tetragonal Co2WSi2 (#139), Ti dopant on a W site, 1 in 5 by r2SCAN (remark: doubtful: the average over energy may be far from the value at the Fermi level itself, and can even change the other way) -> density of states within about 0.4 eV of the Fermi energy 0.539 states/eV per atom
M-YTaO4 (C2/c), Te substituting for Ta, 1 in 4 by PBEsol -> total spin moment per cell 1 μB, maximum atom-resolved spin moment 0.156 μB
tetragonal Hf2IrCo2 (#127) by optB86b-vdW -> density of states within about 0.2 eV of the Fermi energy 0.836 states/eV per atom
Nb2Ga3Al3 (P-4m2), neutral Ga-on-Al antisite (next to 4 Al, 4 Ga and 4 Nb), 32-atom cell by HSE06 -> computed energy gap between occupied and unoccupied states 0.000 eV
HfWO5 (Cc), Ta substituting for W, 1 in 4 by r2SCAN -> total spin moment per cell 1 μB, maximum atom-resolved spin moment 0.581 μB
rhombohedral Au3TaSe3S (#160) by WC (remark: doubtful: it includes the strain energy of another functional's geometry) -> formation energy from the elements -0.30 eV atom⁻¹
Sc10Bi3Sb5Te2 (Amm2) by PET-OMat-S (machine-learned potential) -> S-wave velocity of the polycrystalline material 2.230 km/s, θD^el 249.3 K
TiS3 (P21/m), Rh substituting for S (site 2 of 3), 1 in 24 by optB88-vdW (remark: doubtful: it includes the strain energy of another functional's geometry) -> substitution energy 1.92 eV
tetragonal CaZrIr2Al (#119) by MACE-MPA-0 (machine-learned potential) -> compression modulus 108 GPa
orthorhombic CrRh (#65), (100) surface plane, 5.7 Å film by r2SCAN -> surface energy 2.87 J/m^2
tetragonal W3MoCr2 (#123) by PET-OMat-S (machine-learned potential) -> elastic constant C44 105.5 GPa, ν (Hill average) 0.303, longitudinal wave speed cL in a polycrystal 5.492 km/s, S-wave velocity of the polycrystalline material 2.921 km/s, θD^el 397.5 K
monoclinic MgBi2 (#12), (100) surface plane, 10.2 Å film by vdW-DF3-opt2 -> computed Eg 0.00 eV
tetragonal VNbW2O10 (#99), neutral vanadium antisite on the W site, 28-atom cell, from the pure elements by TM (remark: doubtful: it includes the strain energy of another functional's geometry) -> defect formation energy -1.84 eV
hexagonal delafossite YCuO2, As dopant on an O site, 1 in 16 by r2SCAN -> total spin moment per cell 1 μB, maximum atom-resolved spin moment 0.222 μB
KZn2BO3Br2 (R32), As substituting for O, 1 in 12 by r2SCAN+D3(BJ) -> total spin moment per cell 1 μB, maximum atom-resolved spin moment 0.246 μB
monoclinic Na3HClF (#12) by PBEsol -> computed Eg 3.38 eV
IrRh2 (I41/amd), (001) surface, 17.1 Å film by r2SCAN -> computed Eg 0.00 eV
Ba5Ta4O15 (P-3m1), Gd substituting for Ba (site 1 of 3), 1 in 5 by r2SCAN (remark: doubtful) -> total spin moment per cell 6.75 μB, maximum atom-resolved spin moment 6.851 μB
MgSc3Pd2, (110) film, about 12 Å thick, with Cd for the outermost Mg by vdW-DF-C09 -> electron work function 3.13 eV
La2OSe2 (Cmc21), (110) surface, 8.0 Å film by PBEsol -> surface energy 0.89 J/m^2
Au6CuSn12 (R-3), (0001) surface, 7.6 Å film by HSE06 -> electron work function 4.28 eV
spinel Mg2VO4, Ag dopant on a Mg site, 1 in 8 by PBEsol -> cell parameter a 8.405 Å, mean dopant–neighbour distance over the 6 closest atoms 2.292 Å, ΔV_atom/V_atom 2.760 %
rhombohedral PbSnPo2 (#166), (11-20) surface plane, 9.2 Å film by MS0 -> computed Eg 0.35 eV
trigonal LaPbSbO6 (#149), (11-20) surface plane, 10.9 Å film by HSE06 -> average nearest-neighbor distance 2.021 Å, distance between the top and bottom atomic planes of the slab 10.01 Å, shortest interatomic distance 1.887 Å